ZrRhCuSi2 in I-4m2 by BLYP (remark: doubtful: it includes the strain energy of another functional's geometry) => formation energy from the elements -0.53 eV per atom